Calculated properties

formula & symmetry & system & theory & result \\
\hline
tetragonal lithium indate & - & - & PBEsol & volume 10.9 Å³ per atom \\
FePt$_2$Ni$_5$ & P4/mmm & substitutional Pd on the Ni site (PdNi) (next to 8 Ni and 4 Pt), 20% Pd & LDA & density of states within about 0.4 eV of the Fermi level 1.299 states/eV per atom; spin polarisation near the Fermi level -27.56 %; net spin moment of the cell 5.922 μB; largest spin moment on one atom 2.779 μB \\
InAl$_2$P$_2$As & P3m1 & - & LDA & static dielectric constant 11.8 \\
InAlMgO$_4$ & Cm & - & r2SCAN+D4 & computed band gap 3.06 eV \\